| formula | symmetry | method | remark | magnetic moment [μB/atom] |
|---|---|---|---|---|
| TiScO | #129 | r2SCAN+rVV10 | - | 0.00 |
| Ga5Mn2Sc | #139 | r2SCAN+rVV10 | - | 0.00 |
| Rb2As3 | Fmmm | r2SCAN+rVV10 | - | 0.00 |
| U2Ba2O7 | #74 | hybrid DFT (HSE06) | the magnetic order is undecided | 0.00 |
| TaCa2N3 | #15 | DFT (r2SCAN) | - | 0.00 |
| Zn4Pd4La3 | #71 | DFT (PBEsol) | - | 0.00 |
| Ti5Si3B | #193 | DFT (r2SCAN) | - | 0.00 |
| V6Ni16Si7 | Fm-3m | DFT (r2SCAN) | - | 0.12 |
| stumpflite (PtSb) | - | DFT (PBEsol) | - | 0.00 |
| Ga2NiNd | #65 | DFT (r2SCAN) | 4f moments left out | 0.00 |
| Al8FeBe7Si8N24 | #1 | DFT (r2SCAN) | the magnetic order is undecided | 0.08 |
| AlCoCe | #12 | DFT (r2SCAN) | - | 0.00 |
| In4PbTe7 | #31 | DFT (r2SCAN) | - | 0.00 |
| ZrCu2Br6 | #12 | r2SCAN+rVV10 | - | 0.00 |
| Ga3Zr2 | #43 | DFT (r2SCAN) | - | 0.00 |
| MnBO3 | #15 | r2SCAN+U | - | 0.80 |
| MgCd2S3 | Cmc21 | DFT (r2SCAN) | - | 0.00 |
| yavapaiite-type BaMoP2O8 | - | DFT (r2SCAN) | - | 0.00 |
| VZnBiO5 | #14 | hybrid DFT (HSE06) | - | 0.00 |
| BiBaO2Cl | #63 | r2SCAN+rVV10 | - | 0.00 |
| CuIrGe24Si32P6 | #1 | DFT (r2SCAN) | - | 0.00 |
| ScS2H | #36 | vdW-DF3-opt2 | - | 0.00 |
| Nb4N5 | #87 | r2SCAN+rVV10 | - | 0.00 |
| Ti2SrO5 | #62 | hybrid DFT (HSE06) | - | 0.00 |